Calculated properties

5-layer stack of MoS2 in AbA BaB AcA CaC AcA stacking, site order: bottom to top, uppercase = anion by LDA (remark: not checked against measurements) -> mean electrostatic potential at layer 2's atoms minus layer 1's (from the bottom) 13.7 mV, mean electrostatic potential at layer 3's atoms minus layer 2's (from the bottom) -81.5 mV, mean electrostatic potential at layer 4's atoms minus layer 3's (from the bottom) -2.5 mV, mean electrostatic potential at layer 5's atoms minus layer 4's (from the bottom) -13.0 mV
N2H4 adsorbed on Mo(110) precovered with 8.0 O per nm², 1.12 nm² cell by rev-vdW-DF2 (remark: this method missed its lab check on clean surfaces) -> adsorption energy (negative if bound) -1.75 eV, change in adsorption energy from the clean surface (positive if weaker) -0.02 eV
gaseous Ag(acac), acac: acetylacetonato by PBE0-D3(BJ) -> dipole moment 1.22 D, HOMO energy -6.23 eV, calculated HOMO-LUMO gap 4.06 eV, zero-point energy 293.2 kJ/mol, standard entropy at 298 K 406 J/(mol K), harmonic wavenumber of the strongest infrared band 1651 cm-1
In-Ga-Zn oxide (amorphous, 10:1:1 metal atomic ratio), O atom (bonded to 3 In and 1 Zn at 1.92 to 2.20 Å), pristine, quenched model 4 by HSE06 on r²SCAN geometries (remark: such values missed their lab check; a learned potential made the glass) -> quadrupole coupling C_Q of ¹⁷O -2.22 MHz
gaseous [Cu(iPr-amd)]2, name: (N,N'-diisopropylacetamidinato)copper dimer by r²SCAN-D4//ωB97X-D3(BJ) (remark: not checked against measurements; the double hybrid and the other functionals disagree) -> vertical ionization energy 5.78 eV, adiabatic ionization energy 5.86 eV
first transition state in the aqueous cleavage of the Ge-N bond of Ge(OH)3-NHGeH3 (a cluster model of germanium oxynitride) by HF with H3O⁺, 3 further explicit waters, etchant at 1 mol/L, its parts already together, associative path; at this point: Ge-F forms and H transfer by ωB97M-V/SMD//B3LYP-D4 -> Ge-N Wiberg bond order (bond to the leaving group) 0.58, intrinsic atomic orbital charge on the central Ge 1.73 e, intrinsic atomic orbital charge on the leaving N -0.86 e, Ge-F Wiberg bond order (forming bond) 0.15
cleavage of hydrogen from surface-bound CH2OH, with CHOH and H both staying adsorbed, on Mo5Si3(110) terminated by silicon by r²SCAN+rVV10//rev-vdW-DF2 (remark: not checked against measurements) -> reaction energy (each species adsorbed separately) -0.01 eV
180° domain wall of (010) orientation in HfO2 in its polar orthorhombic Pca2_1 structure, locally Pbca wall with reversed tetragonal pattern and polar layers in register, biaxial strain -1% across the polar axis by HSE06 on r²SCAN+rVV10 geometries (remark: not checked against measurements) -> wall energy -39 mJ/m², barrier for the whole wall to move one step (with oxygen crossing the cation plane) 258.2 mJ/m²
amorphous gallium-zinc oxide (2:1 Ga:Zn), O atom (bonded to 3 Ga; 2.88 Å from the defect) at an O vacancy holding one H (charge +1; as H on metal; the missing O was bonded to 3 Ga; nearest metals Ga at 1.8 Å, Ga at 2.0 Å, Ga at 2.3 Å, Ga at 3.3 Å and Zn at 3.4 Å) by r2SCAN (remark: not checked against measurements; a learned potential made the glass; without the cell's charged background, about 0.2 eV higher per unit of positive charge; with the core hole its sign may differ) -> initial-state O 1s binding-energy shift (relative to its element's mean in the defect-free film) 1.14 eV, initial-state O 1s binding-energy shift (relative to the same atom without the defect) 0.21 eV
In-Ga-Zn oxide (amorphous, 1:3:2 metal atomic ratio), O atom (bonded to 2 Ga and 1 Zn; 3.48 Å from the defect) at an O vacancy holding two H (charge 0; as two H on metals; the missing O was bonded to 2 Ga and 1 Zn; nearest metals Ga at 1.7 Å, Zn at 2.0 Å, Ga at 2.0 Å, Ga at 3.1 Å and In at 3.4 Å) by r2SCAN (remark: such values missed their lab check; a learned potential made the glass) -> quadrupole coupling C_Q of ¹⁷O 5.87 MHz, field-gradient asymmetry η 0.18
zinc-blende GaAs [F-43m], N on As's site next to interstitial H, charge +1, C3v symmetry, local vibrational mode: the highest of 4, mainly a stretch of N-H by PBEsol at r²SCAN's lattice -> harmonic wavenumber (64-site cell, one k-point) 3231 cm-1
P42/nmc tetragonal HfO2 containing 25% tin on the metal sites, fully relaxed, single Hf24Sn8O64 SQS by PBEsol (remark: the same calculation in r2SCAN+rVV10 missed its lab check; the tetragonal cell is distorted, and is tetragonal only on average) -> energy relative to the polar Pca21 phase 36.3 meV per formula unit
an isolated pair of neutral Rb and Cd atoms, lowest electronic state found, relative to the separate atoms by scalar-relativistic PBE0 (remark: not checked against measurements) -> interaction energy (0.7 Å apart) 893.4 eV, interaction energy (0.8 Å apart) 545.7 eV, interaction energy (0.9 Å apart) 334.0 eV, interaction energy (1 Å apart) 209.8 eV, interaction energy (1.1 Å apart) 136.1 eV, interaction energy (1.2 Å apart) 90.83 eV
O-for-N substitution in a suspended h-BN monolayer by r²SCAN+rVV10 (remark: the conduction band edge is a weakly bound state; such values missed their lab check) -> transition level below conduction band (+1/0) 1.84 eV
graphite(0001), one impact of a neutral 14 eV Ar atom, incident at 45° from the normal, on a line that passes 1.90 Å from C at the top and 0.92 Å from C at the top, slab at 0 K, depths below the host's highest atom, negative above it by r²SCAN molecular dynamics (remark: one trajectory, not a mean) -> depth of the projectile (at 1.3 fs) -3.38 Å, depth of the projectile (at 9.2 fs) -2.92 Å, depth of the projectile (at 17.2 fs) -2.47 Å, depth of the projectile (at 25.5 fs) -2.04 Å, depth of the projectile (at 35 fs) -1.72 Å, depth of the projectile (at 46.4 fs) -1.64 Å
Ir(111), with a quarter layer of O in fcc hollows (2×2), C atom (bonded to O and Ir of the surface) of reacted CF (split into CO (with O from the slab, on Ir) and F (on Ir)), coverage 0.98 per nm² by PBEsol ΔSCF on r²SCAN+rVV10 geometries (remark: its lab check passed, but had no case like this; other products may be lower) -> core-level C 1s binding energy (from the Fermi level, calibrated to one measured line) 286.04 eV